hexagonal AlInZr4N2 (P-6m2) (-2% equibiaxial strain in (0001)) was studied in PET-OMAD-S (machine-learned potential), where its strain energy per atom equals 11.25 meV per atom and its mean in-plane normal stress in the tension-positive convention equals -5.671 GPa.